Computed values

Calculations on a neutral missing selenium atom (next to 6 Pb) in Pb2SnSe3 (P-3m1) (24-atom cell, from the pure elements) with MACE-MPA-0 (machine-learned potential) yield an E_form of 2.0 eV.
With PBE+D3(BJ), we obtain for a free-standing 2D crystal of Sb2SSeTe (R3m) (2 layers) (remark: doubtful) an electron affinity (EA) of 4.5 eV.
With DFT-LDA, we obtain for NiAl (R-3m) a density of states N(E) averaged over approximately EF ± 0.4 eV of 0.514 states/eV per atom.
In experiments on Al0.5In0.5N (alloy, wurtzite, P63mc), the optical gap is 2.56 eV (film, sputtered on sapphire, degenerate n-type 10^20-10^21 cm-3, Burstein-Moss shifted). Calculations on a neutral Cu interstitial in InAlN2 (P3m1) (36-atom cell) with GGA-PBEsol yield a calculated maximum gap around the Fermi energy of 0.735 eV and a calculated energy gap between occupied and unoccupied states of 0.000 eV.
With EAM (force field), we obtain for TaWMo2 (110) (Fm-3m) (9.0 Å film) a surface energy σ of 2.3 J/m2.
With DFT-LDA, we obtain for CuInTe2 (110) (I-42d) (4.4 Å film) an ionization potential (IP) of 5.0 eV.
With PBE+D3(BJ), we obtain for the (10-11) surface of InGaO3 (R-3) (8.6 Å film) an ionization potential (IP) of 6.2 eV.
Calculations on V2W3 (110) (C2/m) (12.3 Å film) with GGA-PBEsol yield an average distance from each atom to its closest neighbor of 2.552 Å, a film thickness measured between the outermost atomic centers of 11.10 Å and a shortest interatomic distance of 2.426 Å.